Computed values

reaction Mo(PhEt)2* + O* → Mo(cyclo[C(CHCH3)CHCHCHCHCH])(PhEt)* + OH* on Mo(111), PhEt: ethylbenzene by RPBE//rev-vdW-DF2 (remark: this method puts whole depositions too far uphill) -> reaction energy with each species adsorbed separately -2.49 eV
amorphous SiC:H dielectric whose H atomic fraction is 42% (represented by Si40C44H60), reaction Si-H + NH3 → Si-NH2 + H2 of one molecule with one Si-H bond, mean over 3 typical bonds by rev-vdW-DF2 on r2SCAN+rVV10 geometries (remark: the same calculation in r2SCAN+rVV10 missed its lab check on reaction energies; the glass is a bond-switching model) -> final-state energy relative to the free reactant molecule and pristine glass (by-product in the gas phase, negative if exoergic) 0.07 eV
decomposition CH3N* → CH3* + N* over Al-terminated γ-TiAl(110) by optB88-vdW//rev-vdW-DF2 (remark: not checked against measurements) -> reaction energy with each species adsorbed separately -0.69 eV
reaction H2* + F* → HF* + H* on Si/Ti-terminated C54-TiSi2(131) (axes a < b < c) by r2SCAN+rVV10//rev-vdW-DF2 (remark: not checked against measurements) -> reaction energy with each species adsorbed separately 1.34 eV
amorphous Si3N4 with 4.3 NH2 and 4.3 NH per nm², reaction NH2* + Si(nBu)(OH)3 → C4H11O3Si* + NH3 (Si(nBu)(OH)3 = butyltrihydroxysilane), 1.16 nm² cell by optB88-vdW//r2SCAN+rVV10 (remark: not checked against measurements; its edge-sharing tetrahedra may be unusually reactive; one patch of a glass that a learned potential made; the slab has a lower form) -> reaction energy before product desorption, relative to the separated reactants -1.85 eV, ΔE_rxn (separated reactants → separated products) -1.43 eV, gaseous product desorption energy 0.43 eV
CH3CH2CH2* → CH3CHCH2* + H* on the Si-terminated tetragonal MoSi2(112) surface by optB88-vdW//rev-vdW-DF2 (remark: not checked against measurements) -> reaction energy with each species adsorbed separately 0.27 eV
elementary step BH2OH* + * → BHOH* + H* on Ru(0001) by rev-vdW-DF2 (remark: not checked against measurements; a bond is so stretched that an adsorbate may be little more than its pieces) -> reaction energy with each species adsorbed separately -0.22 eV
decomposition of chemisorbed or physisorbed Al(C2H5)3I to surface-bound Al(C2H5)3 and I on Al/Sc-terminated Al3Sc(111) by optB88-vdW//rev-vdW-DF2 (remark: this method puts whole depositions too far uphill) -> reaction energy with each species adsorbed separately -0.36 eV